DFT results

formula	space group	case	theory	remark	result
CdS	No. 216	(111) nanotwin three interplanar spacings thick, both interfaces combined, period 51 Å	DFT-r2SCAN	not checked against measurements; a shift away from the gap comes only from the repetition	calculated bandgap narrowing -0.005 eV; valence band maximum relative to that of the perfect crystal 0.005 eV; E_CBM − E_CBM(perfect crystal) 0.010 eV
gas-phase reaction BCl2(OH) → BCl2 + OH	-	-	a collision-limit estimate on CCSD(T)//PBE0-D3(BJ)	not checked against measurements	log₁₀ of the upper-bound high-pressure-limit rate coefficient in s⁻¹ at 200 °C -49.3; log₁₀ of the upper-bound high-pressure-limit rate coefficient in s⁻¹ at 300 °C -37.5; log₁₀ of the upper-bound high-pressure-limit rate coefficient in s⁻¹ at 400 °C -29.2